[rev-vdW-DF2] Al(CH3)2Cl adsorbed on Al-terminated γ-TiAl(110) precovered with 4.4 N(CH3)2 per nm², surface cell area 1.37 nm²: longest Al-C bond length within the adsorbate = 1.96 Å, Al-Cl bond length within the adsorbate = 2.16 Å